Simulation summary

We ran r²SCAN on PtCuAuIn [I-4m2] and found that its DOS(E<sub>F</sub>) (with SOC) is 0.28 per eV per atom.